1. hydroxyl-covered m-HfO2(-111) with terminal OH at 2.3/nm², bridging OH at 2.3/nm² and H2O at 2.3/nm², surface Hf atom (bonded to 6 O, and to O of the adsorbate; 2.0 Å below the adsorbate-free surface's top heavy atom) beside intact adsorbed acetylacetone (enol), coverage 0.76 per nm²: r²SCAN on r²SCAN+rVV10 geometries (remark: at best metastable, as a reacted form is lower) initial-state Bader charge of Hf (no core hole) 2.68 e, Bader charge on core-ionised Hf, counting the hole's positive charge 2.84 e